DFT results

With RPBE//r2SCAN+rVV10, we obtain for the reaction O-H* + SiMe3(OEt) → O-SiMe2(OEt)* + CH4 (first ligand exchange) on α-cristobalite SiO2(101) with 4.9 single silanols per nm² (1.63 nm² cell) (remark: not checked against measurements) a precursor-state adsorption energy before reaction (negative = bound) of 0.03 eV, a ΔE_rxn from the separated reactants to the separated products of -1.20 eV, an energy of the adsorbed products relative to the separated reactants, before desorption of -1.03 eV and a desorption energy of the gaseous product of -0.18 eV.

Calculations on the etch step (*Ge)2(*SiH)GeH + HF(g) → (*Ge)2GeHF + *SiH2 (HF breaking the Ge-Si dimer bond) on Si0.5Ge0.5(100) 2×1 with a single H bonded to each dimer atom (lateral cell area of 1.22 nm²) with r2SCAN+rVV10 (remark: not checked against measurements; one random arrangement of the alloy) yield an adsorption energy of the unreacted molecule (negative = exothermic) of -0.17 eV and an E(product) − E(separated reactants) of -0.50 eV.

Calculations on the reaction Si-H* + Si2Cl6 → Si-Cl* + SiH(SiCl3)Cl2 (ligand's swap with surface hydrogen; SiCl3 = trichlorosilyl) on hydrogen-passivated Si(100)-2×1 surface with one H bonded to each dimer Si atom (periodic cell with a 1.18 nm² cross section) with HSE06-D3(BJ)//r2SCAN+rVV10 with a ωB97M-V cluster correction (remark: not checked against measurements) yield an energy of adsorption of the unreacted species (exothermic taken as negative) of -0.68 eV, a ΔE_rxn (separated reactants → separated products) of -0.02 eV, a reaction energy ΔEr before product desorption, referenced to the separated reactants of -0.54 eV and a desorption energy of the gas-phase product of 0.52 eV.

Calculations on the reaction GeH4(g) → GeH3* + H* (dissociative adsorption) at neighbouring atoms of two dimers in one row (bare Ge and bare Ge) on bare germanium (001) wafer surface, 2×1 reconstructed (2.56 nm² slab cell) with r2SCAN+rVV10 (remark: not checked against measurements) yield a precursor-state adsorption energy before reaction (negative = bound) of -0.40 eV and an energy of the product relative to the separated reactants of -1.46 eV.

With rev-vdW-DF2//r2SCAN+rVV10, we obtain for the ligand transfer F* + AlCl(CH3)2 → Cl* + AlF(CH3)2, which hands Cl to a top Hf atom (originally bonded to 5 F and 3 O; already with 1 Cl in place of as many F) on HfO2(-111) (monoclinic, fluorinated surface, 18.3 F/nm²) (lateral cell area of 1.31 nm²) (remark: not checked against measurements; the starting surface has a lower form; the surface is metastable, as it has a lower form) an adsorption energy of the unreacted molecule (negative = exothermic) of -1.15 eV and a ΔE from separated reactants to adsorbed products, prior to desorption of -0.57 eV.

With RPBE//r2SCAN+rVV10, we obtain for the reaction N-SiH(NMe2)2* + NH2 → N-Si(NMe2)2* + NH3 (hydrogen abstraction by a radical; following N-H* + SiH(NMe2)3 → N-SiH(NMe2)2* + HNMe2; the grafted Si is bonded to one NH of the surface) on β-Si3N4(0001) slab with 6.0 NH2 and 6.0 NH surface sites per nm² (periodic cell with a 1.50 nm² cross section) (remark: not checked against measurements; no other adsorption site was searched) an energy of adsorption of the unreacted species (exothermic taken as negative) of -0.04 eV.